Computed values

r²SCAN+rVV10 gives Na2S12Zn11 (space group P-4m2) an atomic volume of 19.3 Å^3/atom.

r2SCAN gives Mg3Sc2Si3 (space group P63/mcm) an atomic volume of 19.8 Å^3/atom.